DFT results

Within r²SCAN+rVV10//rev-vdW-DF2, the reaction Co(iPr-amd)2* → Co(iPr-amd)* + iPr-amd* on Si-terminated CoSi2(111) (iPr-amd: N,N'-diisopropylacetamidinate) (remark: this method puts whole depositions too far uphill; may be bound too weakly, as this method favours another spin) is found to have a reaction energy (each species adsorbed separately) of -2.35 eV.
*CH3CH(CH3)OH → *CH3CH(CH2)OH + *H over Cu(111) was studied in harmonic transition-state theory on r²SCAN+rVV10//rev-vdW-DF2 (remark: the same calculation in rev-vdW-DF2 missed its lab check on barriers), where its log10 of the forward rate constant in s⁻¹ (200 °C) equals -1.2, its log10 of the forward rate constant in s⁻¹ (300 °C) equals 1.1, its log10 of the forward rate constant in s⁻¹ (400 °C) equals 2.7, its log10 of the backward rate constant in s⁻¹ (300 °C, per site at unit coverages) equals 6.6 and its log10 of the reaction probability per collision from the gas (300 °C) equals -9.1.
An O atom (bonded to 3 Ga at 1.86 to 1.92 Å) in a-In-Ga-O (cation ratio In:Ga = 1:2) (no defects, quench #1) was studied in r²SCAN with semicore states (remark: such values missed their lab check; a learned potential made the glass), where its quadrupole coupling C_Q of ¹⁷O equals 4.94 MHz.
Within DFT (r2SCAN), a free-standing 0.71 nm thick (110) film of Al (Fm-3m) (5 atomic layers) (remark: this method missed its lab check on elements' work functions) is found to have a work function of 3.99 eV.